Simulation summary

## cubic boron phosphide, point defect C_i
DD-RSH-CAM results
distance from the C atom to its nearest neighbour, B (charge +1): 1.44 Å
distance from the C atom to its nearest neighbour, B (charge 0): 1.44 Å
distance from the C atom to its nearest neighbour, B (charge -1): 1.53 Å